{"compound": "tetragonal GaZn3Ag12", "space_group": "P4/mmm", "system": "V_Ag^{0} (site 5 of 5), 32-atom simulation cell", "method": "DFT (PBEsol)", "near-Fermi-level density of states (DOS, window half-width ≈ 0.4 eV) [states/eV per atom]": 0.278}
{"compound": "orthorhombic TlCO2H (001)", "space_group": "Pnna", "system": "d_slab = 5.8 Å", "method": "r2SCAN meta-GGA", "electron affinity [eV]": 3.5}
{"compound": "La2ScIr4Ga3", "space_group": "C222", "system": "Ru substituting for Ir (site 3 of 3), 1 in 12", "method": "r2SCAN meta-GGA", "near-Fermi-level density of states (DOS, window half-width ≈ 0.4 eV) [states/eV per atom]": 0.520}
{"compound": "Nb2TaMo6", "space_group": "C2/m", "method": "r2SCAN+D3(BJ)", "near-Fermi-level density of states (DOS, window half-width ≈ 0.4 eV) [states/eV per atom]": 0.512}